Zn2HfPbO6 in R3 was studied in SevenNet-0 (machine-learned potential), where its C44 equals 46.01 GPa.

Within r2SCAN, fluorite-type nickel disilicide is found to have a C44 of 86.03 GPa, a Hill-averaged Poisson ratio of 0.341, a longitudinal acoustic velocity (polycrystalline average) of 7.046 km/s, a v_t (polycrystal) of 3.464 km/s and a Debye temperature Θ_D from the average sound velocity of 491.3 K.